Computed values

tetragonal RbBe₄As₃ [P4/mmm, No. 123]
functional: DFT-PBEsol
remark: doubtful
mean clamped-ion dielectric constant: 9.019
orientationally averaged refractive index in the long-wavelength limit: 3.003

tetragonal Pt₂Pd [I4/mmm, No. 139]
functional: EAM (force field)
V/N: 14.9 A^3/atom

monoclinic gallium antimonate [C2/m, No. 12]
functional: DFT-HSE06
computed minimum direct band gap: 3.449 eV

W3Ta [R-3m]
functional: HISS
computed band gap Eg: 0.00 eV